Calculated properties

At the r2SCAN+D3(BJ) level, AcScTeO6 (P312) (remark: without LO-TO splitting) shows a maximum zone-center phonon frequency (no LO-TO splitting) of 704 cm⁻¹.
According to PET-OMAD-S (machine-learned potential), LaPtIn3 (I4mm) (-2% (001) biaxial strain) (remark: without LO-TO splitting) has a maximum zone-center phonon frequency (no LO-TO splitting) of 191 cm⁻¹.